Simulation summary

LAK on r²SCAN geometries run on amorphous GaZnO_x (Ga/Zn = 1/5), Zn atom (bonded to 3 O; to 4 O without the defect; 2.50 Å from the defect) at interstitial H (charge -1; as a hydroxyl; nearest metals Zn at 2.2 Å, Zn at 2.3 Å, Zn at 2.3 Å, Zn at 2.4 Å and Zn at 2.5 Å) (remark: such values missed their lab check; a learned potential made the glass; it may ionize in a larger cell; metals trap two of the electrons, and in HSE06 such forms are almost never as stable as charge +1) finished: C_Q(⁶⁷Zn) = -17.6 MHz
LAK with a full core hole on r²SCAN geometries run on amorphous indium gallium zinc oxide with an atomic ratio of In:Ga:Zn = 3:2:1, O atom (neighbours In at 2.07 Å (which has 5 O), In at 2.10 Å (4 O), In at 2.13 Å (5 O)), quenched sample no. 2, free of defects, convolved with a 1 eV broadening function, energies calibrated on the observed peak of ZnO (remark: not checked against measurements; a learned potential made the glass) finished: O K-edge absorption cross section at the 1st of 3 peaks = 1.26 Mb, peak absorption cross section at the oxygen K edge (2nd peak out of 3) = 0.74 Mb, σ_peak (O K-edge XAS, peak 3 of 3) = 0.38 Mb